First-principles data

compound	space group	system	theory	result
hexagonal BaAuGe	P63/mmc	zinc incorporated on the gold sublattice (ZnAu), site fraction 1/8	HSE	DOS within ~0.4 eV of EF 0.582 states/eV per atom
hexagonal LaNbSi3	P63/mmc	strontium incorporated on the lanthanum sublattice (SrLa), site fraction 1/6	r2SCAN+SOC	DOS within ~0.4 eV of EF 0.402 states/eV per atom
Y5ScAsS5	P1	-	HISS	DOS within ~0.4 eV of EF 0.351 states/eV per atom; enthalpy of mixing ΔH_mix from the C2/m end members Sc6AsS5 and Y6AsS5 12.83 meV per atom
rhombohedral PdAuBi6	R-3	neutral vacancy on the gold sublattice (VAu), 32-atom supercell	WC	DOS within ~0.4 eV of EF 0.512 states/eV per atom